Simulation summary

crystal & symmetry & case & functional & result & lab value \\
\hline
Cs4SnF3 & I-43m & (100) facet & r²SCAN & ionization potential (semilocal DFT) 2.31 eV; EA (semi-local DFT) -0.01 eV & - \\
Sm2O3 & C2/m & - & r²SCAN & ρ 7.74 g cm⁻³; energy relative to competing phases 13 meV/atom & density 7.43 g/cm³ (monoclinic) \\